Crystal; System; Theory; Remark; In 1s XPS binding energy shift (initial-state approximation) referenced to the mean of all In sites in the defect-free film [eV]; Initial-state ΔBE(In 1s) vs. the same atom without the defect [eV]
amorphous InGaZnO4 (cooled at 3 K/ps); "In atom (bonded to 5 O and 1 H; to 6 O without the defect; 1.96 Å from the defect) at an O vacancy holding one H (charge +1; as H on metal; the missing O was bonded to 2 Ga and 1 Zn; nearest metals Ga at 1.8 Å, Ga at 2.0 Å, Zn at 2.7 Å, Zn at 2.9 Å and Zn at 3.2 Å)"; r2SCAN; "not checked against measurements; a learned potential made the glass; without the cell's charged background, about 0.2 eV higher per unit of positive charge; with the core hole its sign may differ"; 0.44; 0.20